| compound | case | functional | remark | result |
|---|---|---|---|---|
| Si4O5N2 in non-crystalline form | reaction Si-N + HBr → Si-Br + H-N of one molecule with one Si-N bond, at one 1.75 Å bond picked for a low product, with the attacked Si bonded to 2 O and 2 N, and the leaving N to 3 Si at angles of 88° and 137° to the bond, before the molecule comes | r2SCAN+rVV10 | a learned potential made the glass | atoms-in-molecules (AIM) charge on the Si undergoing attack 3.18 e; Bader effective charge of the departing N atom -2.32 e |
| amorphous SiOCN with 11% H (modelled as Si40O40N18C10H14) | reaction Si-C + HBr → Si-Br + H-C of one molecule with one Si-C bond, at one 2.03 Å bond picked for a low transition state, with the attacked Si bonded to 1 O, 1 N and 2 C, and the leaving C to 4 Si at angles of 99°, 115° and 116° to the bond, with the molecule beside it, before it reacts | r2SCAN+rVV10 | the glass is a bond-switching model | atoms-in-molecules (AIM) charge on the Si undergoing attack 2.93 e; Bader effective charge of the departing C atom -2.69 e; q_Bader(Br of the molecule) -0.24 e; q_Bader(transferred H) 0.24 e |
| a-Si:H (10% H, H12Si108 cell) | reaction Si-H + H2S → Si-SH + H2 of one molecule with one Si-H bond, at one 1.5 Å bond picked for a low product, with the attacked Si bonded to 1 H and 3 Si, and the leaving H to 1 Si, with the molecule beside it, before it reacts | r2SCAN+rVV10 | a learned potential made the glass; other bonds change too | atoms-in-molecules (AIM) charge on the Si undergoing attack 0.61 e; Bader effective charge of the departing H atom -0.64 e; q_Bader(S of the molecule) -0.07 e; q_Bader(transferred H) 0.04 e |
| amorphous SiO2 structure of typical density obtained via bond-switching moves | reaction Si-O + HCl → Si-Cl + H-O of one molecule with one Si-O bond, at one typical 1.62 Å bond of the attacked SiO4 unit, leaving O shared by 2 Si with a bond angle of 127°, molecule adjacent prior to reaction | r2SCAN+rVV10 | the glass is a bond-switching model | atoms-in-molecules (AIM) charge on the Si undergoing attack 3.26 e; Bader effective charge of the departing O atom -1.63 e; q_Bader(Cl of the molecule) -0.39 e; q_Bader(transferred H) 0.37 e |